DFT results

When the second transition state in the aqueous cleavage of the Si-O bond of Si(CH3)(OH)2-OSiH3 (a cluster model of a low-k organosilicate) by H2O2 (keeping its O-O bond) (3 further explicit waters, etchant at 1 mol/L, associative path; at this point: H transfer) is calculated with ωB97M-V/SMD//B3LYP-D4, the Si-O Wiberg bond order (bond to the leaving group) is 0.40, the intrinsic atomic orbital charge on the central Si is 1.77 e and the intrinsic atomic orbital charge on the leaving O is -0.90 e. When INT2 for cleavage of the Si-O bond of the SiO2 model cluster SiF3-OSiH3 by F⁻ in aqueous solution (4 further explicit waters, etchant at 1 mol/L, associative path; at this point: adduct) is calculated with ωB97M-V/SMD//B3LYP-D4, the Si-O Wiberg bond order (bond to the leaving group) is 0.55, the intrinsic atomic orbital charge on the central Si is 1.97 e and the intrinsic atomic orbital charge on the leaving O is -1.01 e. We ran ωB97M-V/SMD//B3LYP-D4 on the second transition state in the aqueous cleavage of the Si-O bond of SiF3-OHf(OH)3 (a cluster model of a silicate of Hf) by H3PO4 (3 further explicit waters, etchant at 1 mol/L, associative path; at this point: H transfer) and found that its Si-O Wiberg bond order (bond to the leaving group) is 0.68, its intrinsic atomic orbital charge on the central Si is 2.01 e and its intrinsic atomic orbital charge on the leaving O is -0.91 e. When the first intermediate in the aqueous cleavage of the Si-O bond of Si(OH)2F-OSiH3 (a cluster model of SiO2) by HF2⁻ (6 further explicit waters, etchant at 1 mol/L, associative path; at this point: adduct) is calculated with ωB97M-V/SMD//B3LYP-D4, the Si-O Wiberg bond order (bond to the leaving group) is 0.68, the intrinsic atomic orbital charge on the central Si is 1.94 e and the intrinsic atomic orbital charge on the leaving O is -1.02 e. We ran ωB97M-V/SMD//B3LYP-D4 on the third intermediate along the aqueous HF etching pathway of SiO2, modeled as Si-O bond cleavage in the Si(OH)2F-OSi(OH)3 cluster (1 further explicit water, etchant at 1 mol/L, associative path; at this point: adduct) and found that its Si-O Wiberg bond order (bond to the leaving group) is 0.34, its intrinsic atomic orbital charge on the central Si is 1.99 e and its intrinsic atomic orbital charge on the leaving O is -0.86 e. When the first intermediate in the aqueous cleavage of the Si-O bond of SiF3-OAl(OH)3⁻ (a cluster model of a silicate of Al) by HF with H3O⁺ (3 further explicit waters, etchant at 1 mol/L, its parts already together, associative path; at this point: adduct) is calculated with ωB97M-V/SMD//B3LYP-D4, the Si-O Wiberg bond order (bond to the leaving group) is 0.83, the intrinsic atomic orbital charge on the central Si is 2.01 e and the intrinsic atomic orbital charge on the leaving O is -1.09 e. We ran ωB97M-V/SMD//B3LYP-D4 on the third transition state in the aqueous cleavage of the Si-O bond of Si(OSiH3)3-OSiH3 (a cluster model of SiO2) by HF with HCl (3 further explicit waters, etchant at 1 mol/L, its parts already together, associative path; at this point: Si-O breaks) and found that its Si-O Wiberg bond order (bond to the leaving group) is 0.23, its intrinsic atomic orbital charge on the central Si is 1.93 e and its intrinsic atomic orbital charge on the leaving O is -0.85 e. When the first transition state in the aqueous cleavage of the Si-O bond of SiF3-OAl(OH)2(H2O) (a cluster model of a silicate of Al) by H3PO4 (3 further explicit waters, etchant at 1 mol/L, associative path; at this point: Si-O forms and H transfer) is calculated with ωB97M-V/SMD//B3LYP-D4, the Si-O Wiberg bond order (bond to the leaving group) is 0.90, the intrinsic atomic orbital charge on the central Si is 2.04 e, the intrinsic atomic orbital charge on the leaving O is -1.05 e and the Si-O Wiberg bond order (forming bond) is 0.20. When the second transition state in the aqueous cleavage of the Si-O bond of Si(CH3)(OH)2-OSiH3 (a cluster model of a low-k organosilicate) by HF2⁻ (no further explicit waters, etchant at 1 mol/L, associative path; at this point: Si-O breaks) is calculated with ωB97M-V/SMD//B3LYP-D4, the Si-O Wiberg bond order (bond to the leaving group) is 0.22, the intrinsic atomic orbital charge on the central Si is 1.85 e and the intrinsic atomic orbital charge on the leaving O is -1.00 e. We ran ωB97M-V/SMD//B3LYP-D4 on the fourth transition state in the aqueous cleavage of the Si-O bond of SiF-O at a corner of the prism Si6O9, on the edge between its two triangles, whose other corners bear H (a cluster model of SiO2) by water (3 further explicit waters, in pure water, associative path; at this point: Si-O breaks) and found that its Si-O Wiberg bond order (bond to the leaving group) is 0.28, its intrinsic atomic orbital charge on the central Si is 1.94 e and its intrinsic atomic orbital charge on the leaving O is -0.86 e. When the second transition state in the aqueous cleavage of the Si-O bond of Si(CH3)2(OH)-OSi(OH)3 (a cluster model of a low-k organosilicate) by F⁻ (3 further explicit waters, etchant at 1 mol/L, associative path; at this point: Si-O breaks) is calculated with ωB97M-V/SMD//B3LYP-D4, the Si-O Wiberg bond order (bond to the leaving group) is 0.22, the intrinsic atomic orbital charge on the central Si is 1.73 e and the intrinsic atomic orbital charge on the leaving O is -1.04 e. We ran ωB97M-V/SMD//B3LYP-D4 on the first intermediate in the aqueous cleavage of the Si-O bond of SiF3-OSn(OH)3 (a cluster model of a silicate of Sn) by HF (3 further explicit waters, etchant at 1 mol/L, associative path; at this point: adduct) and found that its Si-O Wiberg bond order (bond to the leaving group) is 0.77, its intrinsic atomic orbital charge on the central Si is 2.02 e and its intrinsic atomic orbital charge on the leaving O is -1.05 e. We ran ωB97M-V/SMD//B3LYP-D4 on TS2 (aqueous Si–O cleavage by HF2⁻, Si(OH)2F-OSi(OH)3 cluster model of SiO2) (no further explicit waters, etchant at 1 mol/L, associative path; at this point: Si-O breaks and H transfer) and found that its Si-O Wiberg bond order (bond to the leaving group) is 0.25, its intrinsic atomic orbital charge on the central Si is 1.99 e and its intrinsic atomic orbital charge on the leaving O is -0.95 e. When the second transition state in the aqueous cleavage of the Si-O bond of SiF3-OAl(OH)2(H2O) (a cluster model of a silicate of Al) by acid hydrolysis with H3O⁺ (3 further explicit waters, etchant at 1 mol/L, associative path; at this point: 2 H transfers) is calculated with ωB97M-V/SMD//B3LYP-D4, the Si-O Wiberg bond order (bond to the leaving group) is 0.69, the intrinsic atomic orbital charge on the central Si is 2.00 e and the intrinsic atomic orbital charge on the leaving O is -0.98 e. We ran ωB97M-V/SMD//B3LYP-D4 on the second intermediate in the aqueous cleavage of the Si-O bond of SiF3-OSi(OH)3 (a cluster model of SiO2) by HF2⁻ (1 further explicit water, etchant at 1 mol/L, associative path; at this point: adduct) and found that its Si-O Wiberg bond order (bond to the leaving group) is 0.54, its intrinsic atomic orbital charge on the central Si is 1.99 e and its intrinsic atomic orbital charge on the leaving O is -1.04 e. We ran ωB97M-V/SMD//B3LYP-D4 on the first saddle point for aqueous OH⁻ etching of the Si-O bond of Si(CH3)(OH)2-OSiH3, modelling a low-k organosilicate (no further explicit waters, etchant at 1 mol/L, associative path; at this point: Si-O forms) and found that its Si-O Wiberg bond order (bond to the leaving group) is 0.64, its intrinsic atomic orbital charge on the central Si is 1.80 e, its intrinsic atomic orbital charge on the leaving O is -1.03 e and its Si-O Wiberg bond order (forming bond) is 0.20. We ran ωB97M-V/SMD//B3LYP-D4 on the second transition state in the aqueous cleavage of the Si-O bond of Si(OH)2-O in the ring Si(OH)2O(SiH2O)2 (a cluster model of strained SiO2) by H3PO4 with H3O⁺ (3 further explicit waters, etchant at 1 mol/L, its parts already together, associative path; at this point: 2 H transfers) and found that its Si-O Wiberg bond order (bond to the leaving group) is 0.67, its intrinsic atomic orbital charge on the central Si is 1.89 e and its intrinsic atomic orbital charge on the leaving O is -1.00 e. We ran ωB97M-V/SMD//B3LYP-D4 on the first transition state in the aqueous cleavage of the Si-O bond of Si(OH)F2-OH by HO2⁻ (keeping its O-O bond) (3 further explicit waters, etchant at 1 mol/L, associative path; at this point: Si-O forms) and found that its Si-O Wiberg bond order (bond to the leaving group) is 0.81, its intrinsic atomic orbital charge on the central Si is 2.02 e, its intrinsic atomic orbital charge on the leaving O is -0.94 e and its Si-O Wiberg bond order (forming bond) is 0.10. When the third TS in breaking the Si-O bond of the SiO2 model cluster Si(OSiH3)F2-OSiH3 with F⁻ ions in water (4 further explicit waters, etchant at 1 mol/L, associative path; at this point: 3 H transfers) is calculated with ωB97M-V/SMD//B3LYP-D4, the Si-O Wiberg bond order (bond to the leaving group) is 0.49, the intrinsic atomic orbital charge on the central Si is 1.91 e and the intrinsic atomic orbital charge on the leaving O is -0.99 e. When the intermediate in the aqueous cleavage of the Si-O bond of Si(OH)3-OPO(OH)2 (a cluster model of phosphosilicate glass) by F⁻ with NH4⁺ (3 further explicit waters, etchant at 1 mol/L, its parts already together, associative path; at this point: adduct) is calculated with ωB97M-V/SMD//B3LYP-D4, the Si-O Wiberg bond order (bond to the leaving group) is 0.48, the intrinsic atomic orbital charge on the central Si is 1.92 e, the intrinsic atomic orbital charge on the leaving O is -0.99 e and the Si-F Wiberg bond order (new bond) is 0.50. We ran ωB97M-V/SMD//B3LYP-D4 on the second transition state in the aqueous cleavage of the Si-O bond of Si(OH)3-OTi(OH)3 (a cluster model of a silicate of Ti) by acid hydrolysis with H3O⁺ (3 further explicit waters, etchant at 1 mol/L, associative path; at this point: Si-O breaks) and found that its Si-O Wiberg bond order (bond to the leaving group) is 0.23, its intrinsic atomic orbital charge on the central Si is 1.91 e and its intrinsic atomic orbital charge on the leaving O is -0.64 e. We ran ωB97M-V/SMD//B3LYP-D4 on the third transition state in the aqueous cleavage of the Si-O bond of Si(CH3)(OH)2-OSi(OH)3 (a cluster model of a low-k organosilicate) by HF with HCl (3 further explicit waters, etchant at 1 mol/L, its parts already together, associative path; at this point: Si-O breaks and H transfer) and found that its Si-O Wiberg bond order (bond to the leaving group) is 0.31, its intrinsic atomic orbital charge on the central Si is 1.85 e and its intrinsic atomic orbital charge on the leaving O is -0.87 e. When the second transition state in the aqueous cleavage of the Si-O bond of Si(OH)3-OH by F⁻ (2 further explicit waters, etchant at 1 mol/L, associative path; at this point: Si-O breaks and H transfer) is calculated with ωB97M-V/SMD//B3LYP-D4, the Si-O Wiberg bond order (bond to the leaving group) is 0.17, the intrinsic atomic orbital charge on the central Si is 1.95 e and the intrinsic atomic orbital charge on the leaving O is -0.92 e. When the first intermediate species in the mechanism by which OH⁻ splits the Si–O linkage of SiF3–OSiH3 (a molecular cluster model of SiO2) in water (2 further explicit waters, etchant at 1 mol/L, associative path; at this point: adduct) is calculated with ωB97M-V/SMD//B3LYP-D4, the Si-O Wiberg bond order (bond to the leaving group) is 0.66, the intrinsic atomic orbital charge on the central Si is 2.00 e and the intrinsic atomic orbital charge on the leaving O is -1.02 e. When intermediate 2 for H3O⁺-promoted hydrolysis of the Si–O bond of Si(OH)F2–OSiH3, a cluster model of SiO2, in water (4 further explicit waters, etchant at 1 mol/L, associative path; at this point: adduct) is calculated with ωB97M-V/SMD//B3LYP-D4, the Si-O Wiberg bond order (bond to the leaving group) is 0.69, the intrinsic atomic orbital charge on the central Si is 1.97 e and the intrinsic atomic orbital charge on the leaving O is -1.02 e. We ran ωB97M-V/SMD//B3LYP-D4 on the first transition state in the aqueous cleavage of the Si-O bond of SiH2(GeH3)-OH (a cluster model of SiGe) by water (helped by H3PO4) (3 further explicit waters, etchant at 1 mol/L, associative path; at this point: Si-O forms and H transfer) and found that its Si-O Wiberg bond order (bond to the leaving group) is 0.59, its intrinsic atomic orbital charge on the central Si is 0.85 e, its intrinsic atomic orbital charge on the leaving O is -0.78 e and its Si-O Wiberg bond order (forming bond) is 0.12. When the first transition state in the aqueous cleavage of the Si-O bond of SiF3-OZr(OH)3 (a cluster model of a silicate of Zr) by OH⁻ (3 further explicit waters, etchant at 1 mol/L, associative path; at this point: Si-O forms and H transfer) is calculated with ωB97M-V/SMD//B3LYP-D4, the Si-O Wiberg bond order (bond to the leaving group) is 0.89, the intrinsic atomic orbital charge on the central Si is 2.02 e, the intrinsic atomic orbital charge on the leaving O is -1.01 e and the Si-O Wiberg bond order (forming bond) is 0.25. When the second activated complex formed as water breaks the Si–O bond of Si(OSiH3)(OH)2-OSiH3 (a cluster mimicking SiO2) in an aqueous medium (1 further explicit water, in pure water, associative path; at this point: Si-O breaks) is calculated with ωB97M-V/SMD//B3LYP-D4, the Si-O Wiberg bond order (bond to the leaving group) is 0.22, the intrinsic atomic orbital charge on the central Si is 1.90 e and the intrinsic atomic orbital charge on the leaving O is -0.86 e. We ran ωB97M-V/SMD//B3LYP-D4 on the 1st TS for Si-O cleavage with OH⁻(aq) as the etching species and the Si(OSiH3)(OH)2-OSiH3 cluster standing in for SiO2 (2 further explicit waters, etchant at 1 mol/L, associative path; at this point: Si-O forms and H transfer) and found that its Si-O Wiberg bond order (bond to the leaving group) is 0.64, its intrinsic atomic orbital charge on the central Si is 1.89 e, its intrinsic atomic orbital charge on the leaving O is -1.03 e and its Si-O Wiberg bond order (forming bond) is 0.21. When the intermediate in the aqueous cleavage of the Si-O bond of Si(CH3)(OH)2-OSiH3 (a cluster model of a low-k organosilicate) by OH⁻ (4 further explicit waters, etchant at 1 mol/L, associative path; at this point: adduct) is calculated with ωB97M-V/SMD//B3LYP-D4, the Si-O Wiberg bond order (bond to the leaving group) is 0.46, the intrinsic atomic orbital charge on the central Si is 1.76 e and the intrinsic atomic orbital charge on the leaving O is -1.02 e. When the first transition state along the NH3-mediated Si–O hydrolysis pathway of an aqueous Si(OSiH3)3-OH cluster representing SiO2 (3 further explicit waters, etchant at 1 mol/L, associative path; at this point: Si-O forms) is calculated with ωB97M-V/SMD//B3LYP-D4, the Si-O Wiberg bond order (bond to the leaving group) is 0.79, the intrinsic atomic orbital charge on the central Si is 1.87 e, the intrinsic atomic orbital charge on the leaving O is -0.91 e and the Si-O Wiberg bond order (forming bond) is 0.24. When the third transition state in the aqueous cleavage of the Si-O bond of SiF3-OSi(OH)3 (a cluster model of SiO2) by F⁻ (4 further explicit waters, etchant at 1 mol/L, associative path; at this point: 2 H transfers) is calculated with ωB97M-V/SMD//B3LYP-D4, the Si-O Wiberg bond order (bond to the leaving group) is 0.54, the intrinsic atomic orbital charge on the central Si is 1.96 e and the intrinsic atomic orbital charge on the leaving O is -1.04 e.